Calculated properties

Carbon replacing selenium in antimonselite (Sb2Se3) (Wyckoff 4c, CN = 3 (Sb), d_avg = 2.87 Å) was studied in r2SCAN+rVV10 with HSE06 band edges (remark: such peaks were too low in GaN), where its emission peak if radiative (hole capture at charge +1) equals 0.42 eV. Within r2SCAN with HSE06 band edges, Cd on B's site in zinc-blende BP (F-43m) (remark: not converged with the cell's size; such peaks were too low in GaN; this method missed its lab check on levels) is found to have an emission peak if radiative (electron capture at charge 0) of 0.91 eV. Selenium replacing antimony in AlSb (F-43m, cubic) was studied in r2SCAN+rVV10 with HSE06 band edges (remark: such peaks were too low in GaN; this method missed its lab check on levels), where its emission peak if radiative (hole capture at charge 0) equals 1.47 eV. Within r2SCAN with HSE06 band edges + a polaron self-interaction correction, a potassium interstitial in ZrHfO4 (P21, monoclinic) (ordered alloy) (remark: a lower state may be missing; the carriers may be the host's own; such peaks were too low in GaN) is found to have an emission peak if radiative (hole capture at charge 0) of 3.42 eV.